First-principles data

low-density non-crystalline InGaZnO₄ (mass density 4.75 g/cm³), O atom (bonded to 1 Ga and 2 Zn; 2.62 Å from the defect) at interstitial H (charge -1; as H on metal; nearest metals Zn at 1.6 Å, In at 2.1 Å, Zn at 2.1 Å, Ga at 3.0 Å and In at 3.2 Å) | LAK on r²SCAN geometries (remark: such values missed their lab check; a learned potential made the glass; usually not the lowest form at this charge) | quadrupole coupling C_Q of ¹⁷O: 5.38 MHz
α-quartz SiO2 [P3221], Al on Si's site next to As on Si's site, charge +1, spin 1/2, about C1 symmetry | HSE06 (remark: HSE06, which gave the structure, may spread the hole too far) | net spin on all the Al atoms: -0.01 electrons | net spin on all the As atoms: 0.00 electrons | net spin on all the O atoms: 1.03 electrons | net spin on all the Si atoms: -0.01 electrons